We ran r2SCAN+U (on a learned potential's structures, which DFT didn't relax again where its forces were small, with any size correction from that potential's own relaxations) on Bi2NiO6 (P42/mnm) and found that its O vacancy migration barrier along the lowest-energy path is 0.85 eV.
We ran r2SCAN+U (on a learned potential's structures, which DFT didn't relax again where its forces were small, with any size correction from that potential's own relaxations) on Na6Ni3MnSb2O12 (P2) (remark: here with no correction for the supercell's size) and found that its O vacancy migration barrier along the lowest-energy path is 2.42 eV.
We ran r2SCAN (on a learned potential's structures, which DFT didn't relax again where its forces were small, with any size correction from that potential's own relaxations) on HfVO4 (P2/c) (ion: O, by: vacancy, directions: 1) (remark: here with no correction for the supercell's size) and found that its O vacancy migration barrier along the lowest-energy path is 0.86 eV.
We ran r2SCAN+U (on a learned potential's structures, which DFT didn't relax again where its forces were small, with any size correction from that potential's own relaxations) on triclinic CuWO4 and found that its O vacancy migration barrier along the lowest-energy path is 1.18 eV.
When Ruddlesden-Popper Ba2PbO4 is calculated with r2SCAN (on a learned potential's structures, which DFT didn't relax again where its forces were small, with any size correction from that potential's own relaxations), the O vacancy migration barrier along the lowest-energy path is 0.29 eV.
We ran r2SCAN (on a learned potential's structures, which DFT didn't relax again where its forces were small, with any size correction from that potential's own relaxations) on SrGa4O7 (C2/c) and found that its O vacancy migration barrier along the lowest-energy path is 1.19 eV.
When Gd3GaO6 (Cmc21) is calculated with r2SCAN (on a learned potential's structures, which DFT didn't relax again where its forces were small, with any size correction from that potential's own relaxations) (remark: here with no correction for the supercell's size), the O vacancy migration barrier along the lowest-energy path is 0.78 eV.
We ran r2SCAN (on a learned potential's structures, which DFT didn't relax again where its forces were small, with any size correction from that potential's own relaxations) on hexagonal BaTiO3 (ion: O, by: vacancy, directions: 1) and found that its O vacancy migration barrier along the lowest-energy path is 1.45 eV.
When ferberite (FeWO4) is calculated with r2SCAN+U (on a learned potential's structures, which DFT didn't relax again where its forces were small, with any size correction from that potential's own relaxations) (remark: here with no correction for the supercell's size), the O vacancy migration barrier along the lowest-energy path is 0.90 eV.
When ZnWO4 (P2/c) is calculated with r2SCAN+U (on a learned potential's structures, which DFT didn't relax again where its forces were small, with any size correction from that potential's own relaxations) (remark: here with no correction for the supercell's size), the O vacancy migration barrier along the lowest-energy path is 0.94 eV.
When NdCu3Ga4O12 (Im-3) is calculated with r2SCAN+U (on a learned potential's structures, which DFT didn't relax again where its forces were small, with any size correction from that potential's own relaxations), the O vacancy migration barrier along the lowest-energy path is 1.05 eV.
We ran r2SCAN+U (on a learned potential's structures, which DFT didn't relax again where its forces were small, with any size correction from that potential's own relaxations) on Y2MoO5 (Pnma) (remark: here with no correction for the supercell's size) and found that its O vacancy migration barrier along the lowest-energy path is 0.73 eV.